{"formula": "YNi4Si", "sg": "Cmmm", "case": "(001) top surface, current along [110], single crystal with fully diffuse surfaces, with the a axis shorter than b", "xc": "r2SCAN + a Boltzmann size-effect model", "remark": "not checked against measurements; its bulk resistivity comes from a calculation that missed its lab check", "thin-film resistivity at 295 K and 5 nm thickness [uOhm cm]": 22.0, "thin-film resistivity at 295 K and 10 nm thickness [uOhm cm]": 18.0, "thin-film resistivity at 295 K and 20 nm thickness [uOhm cm]": 15.9}
{"formula": "L12 NbRu3", "case": "averaged over orientations, single crystal with fully diffuse surfaces", "xc": "RPBE + a Boltzmann size-effect model", "remark": "not checked against measurements; its bulk resistivity comes from a calculation that missed its lab check", "thin-film resistivity at 295 K and 5 nm thickness [uOhm cm]": 19.3, "thin-film resistivity at 295 K and 10 nm thickness [uOhm cm]": 16.6, "thin-film resistivity at 295 K and 20 nm thickness [uOhm cm]": 15.2, "thin-film resistivity at 295 K and 50 nm thickness [uOhm cm]": 14.4}
{"formula": "B19 AuCd", "sg": "Pmma", "case": "(100) top surface, current along [010], single crystal with fully diffuse surfaces", "xc": "r2SCAN + a Boltzmann size-effect model", "remark": "not checked against measurements; its bulk resistivity comes from a calculation that missed its lab check", "thin-film resistivity at 295 K and 5 nm thickness [uOhm cm]": 15.1, "thin-film resistivity at 295 K and 10 nm thickness [uOhm cm]": 12.2, "thin-film resistivity at 295 K and 20 nm thickness [uOhm cm]": 10.3}
{"formula": "Ni3Sn", "sg": "Pmmn", "case": "(110) top surface, current in that plane and perpendicular to [001], single crystal with fully diffuse surfaces, with the a axis shorter than b", "xc": "r2SCAN + a Boltzmann size-effect model", "remark": "not checked against measurements; its bulk resistivity comes from a calculation that missed its lab check", "thin-film resistivity at 295 K and 5 nm thickness [uOhm cm]": 20.2, "thin-film resistivity at 295 K and 10 nm thickness [uOhm cm]": 14.3, "thin-film resistivity at 295 K and 20 nm thickness [uOhm cm]": 11.2}